DFT results

AuGa5U (space group P4/mmm) | r²SCAN | rigidity modulus 46 GPa | modulus of elasticity in tension 118 GPa
PdAg2Au2 (space group C2/m) | r²SCAN | rigidity modulus 35 GPa | modulus of elasticity in tension 96 GPa
half-Heusler BiGdNi | r²SCAN | rigidity modulus 52 GPa | modulus of elasticity in tension 129 GPa
AlCuSc (space group Amm2) | r²SCAN | rigidity modulus 67 GPa | modulus of elasticity in tension 167 GPa
Al4MnPd2 (space group R-3m) | r²SCAN | rigidity modulus 67 GPa | modulus of elasticity in tension 172 GPa
Ga6Mn2Zr3 (space group Pmmn) | r²SCAN | rigidity modulus 73 GPa | modulus of elasticity in tension 177 GPa
O24ReSn11 (space group Pmmm) | r²SCAN | rigidity modulus 98 GPa | modulus of elasticity in tension 254 GPa
LaNb7O12 (space group P21/c) | r²SCAN | rigidity modulus 96 GPa | modulus of elasticity in tension 244 GPa
Pd7Se2 (space group P21/c) | PBEsol | rigidity modulus 39 GPa | modulus of elasticity in tension 107 GPa
Ca16Mo15O48Si (space group P-1) | r2SCAN+U | rigidity modulus 86 GPa | modulus of elasticity in tension 222 GPa
NiOsSb4 (space group P2/m) | r2SCAN+rVV10 | rigidity modulus 67 GPa | modulus of elasticity in tension 169 GPa
tetragonal C2La | r2SCAN+rVV10 | rigidity modulus 40 GPa | modulus of elasticity in tension 105 GPa
perovskite CdO3V (space group Pnma) | r²SCAN | rigidity modulus 88 GPa | modulus of elasticity in tension 232 GPa
Ag4Ba3Bi4 (space group Immm) | r2SCAN+rVV10 | rigidity modulus 27 GPa | modulus of elasticity in tension 69 GPa
LiMgPtAl (space group F-43m) | r²SCAN | rigidity modulus 53 GPa | modulus of elasticity in tension 135 GPa
ordered Hf0.875Ti0.125O2 (space group P1) | r2SCAN+rVV10 | rigidity modulus 112 GPa | modulus of elasticity in tension 282 GPa
Ga2NTa3 (space group P4132) | r²SCAN | rigidity modulus 113 GPa | modulus of elasticity in tension 291 GPa
cubic sodium tungsten bronze (NaO3W) | r²SCAN | rigidity modulus 114 GPa | modulus of elasticity in tension 294 GPa
HfNZr (space group Pmn21) | r²SCAN | rigidity modulus 104 GPa | modulus of elasticity in tension 264 GPa
B33 HfPt (space group Cmcm) | r2SCAN+rVV10 | rigidity modulus 65 GPa | modulus of elasticity in tension 175 GPa
Ta6Ni7 (space group R-3m) | r²SCAN | rigidity modulus 112 GPa | modulus of elasticity in tension 288 GPa
AlInTe3 (space group Cc) | r²SCAN | rigidity modulus 15 GPa | modulus of elasticity in tension 36 GPa
3R-NbS2 | r2SCAN+rVV10 | rigidity modulus 31 GPa | modulus of elasticity in tension 78 GPa
orthorhombic ZnSnN2 (space group Pna21) | r²SCAN | rigidity modulus 70 GPa | modulus of elasticity in tension 183 GPa
rutile MoO2 (space group P42/mnm) | r2SCAN+U+rVV10 | rigidity modulus 99 GPa | modulus of elasticity in tension 261 GPa
NaBa3IrO6 (space group R-3c) | r²SCAN | rigidity modulus 44 GPa | modulus of elasticity in tension 115 GPa
Cl32CuLi23Mn4 (space group C2/m) | r2SCAN+U | rigidity modulus 19 GPa | modulus of elasticity in tension 47 GPa
Ta6Al7 (space group R-3m) | r²SCAN | rigidity modulus 103 GPa | modulus of elasticity in tension 257 GPa
Co15FeGe16Mg16 (space group I-42m) | r²SCAN | rigidity modulus 53 GPa | modulus of elasticity in tension 134 GPa
ordered TiGe1.5Si0.5 (space group Pmma) | PBEsol | rigidity modulus 90 GPa | modulus of elasticity in tension 217 GPa
Sr2Pd2Sn (space group Fdd2) | r2SCAN+rVV10 | rigidity modulus 24 GPa | modulus of elasticity in tension 63 GPa
GaSb3SnZn (space group C2221) | r2SCAN+rVV10 | rigidity modulus 29 GPa | modulus of elasticity in tension 74 GPa